When Nb substituting for Ta in Ta3Pb (space group Pm-3n) (16.7% Nb) is calculated with GGA-PBEsol (remark: doubtful), the near-Fermi-level density of states (DOS, window half-width ≈ 0.4 eV) is 0.909 states/eV per atom.